With PBE+D3(BJ), we obtain for NbWS2Se2 (space group P3m1) an elastic constant C33 of 72.05 GPa, an elastic constant C44 of 15.69 GPa, a Drude plasma energy (mean over directions) of 2.145 eV, a Drude plasma energy (in the basal plane) of 2.548 eV, a Drude plasma energy (along c) of 0.905 eV and a resistivity times mean free path, ρλ (mean over directions) of 29.13 10⁻¹⁶ Ω m².